NaIrB (Fmmm) was studied in r²SCAN, where its density equals 8.53 g/cc, its decomposition energy (negative if stable) equals 44 meV per atom and its DOS at E_F equals 0.32 per eV per atom.
ScSi₃ (Cmcm) was studied in r²SCAN, where its volume per atom equals 16.7 Å³ per atom.
Experiment gives SnMgCu2Se4 (tetragonal, I-42m) a density of 5.197 g/cm³ (polycrystal, calculated from X-ray cell). Within HSE06, kesterite-type SnMgCu₂Se₄ is found to have a computed direct band gap of 1.10 eV, a computed band gap including spin-orbit coupling of 1.03 eV, a density of 5.01 g/cc and a decomposition energy (negative if stable) of -2 meV per atom.
Within r²SCAN, the (110) surface of BaPdGe (P213) is found to have an E_ad of H using r²SCAN of -0.39 eV.
Within RPBE, ordered Hf₀.₅Zr₀.₅W₂ (F4̄3m) (remark: −2.81 eV on another face) is found to have an E_ad of O using RPBE of -3.04 eV.
Within PBEsol, the Nb₃B₂ (101) surface (P4/mbm) is found to have a surface energy γ of 3.51 J m-2.
La₂P₄O₁₃ (C222₁) was studied in PBEsol, at the ground state's structure, where its estimated energy separation from the Ce³⁺ 5d state to the conduction band minimum equals 0.87 eV.
V₅TaC₄ (C2/m) was studied in r²SCAN, where its volume per atom equals 10.8 Å³ per atom.
Within r²SCAN, the Bi₂CuZr₆ (101̄0) surface (P6̄2m) is found to have a surface energy γ of 1.42 J m-2.
rocksalt PbPo was studied in HSE06 (remark: without spin-orbit coupling), where its computed electronic band gap equals 0.67 eV.
Within the study of a defect (r²SCAN+rVV10, against HSE06's band edges, with one trapped carrier's self-interaction removed), Sn_Bi in Bi₃ScBa₃ (Cmce) is found to have an E_form (mid-gap Fermi level, growth conditions favoring the defect) of 0.96 eV and a mid-gap defect formation energy minimised over sites and allowed chemical potentials of 0.96 eV.
Ga₃Fe₃Mn₂ (C2/m) was studied in r²SCAN, where its modulus of rigidity (G) equals 39 GPa and its modulus of elasticity in tension equals 104 GPa.